DFT results

| Crystal | Space group | Theory | Remark | Computed smallest direct gap [eV] |
|---|---|---|---|---|
| PbCdSSe | P3m1 | hybrid DFT (HSE06) | - | 2.134 |
| Sr2AgAs | Fm-3m | MS2 | doubtful: the gap is so narrow that the bands may be crossed or inverted | 0.392 |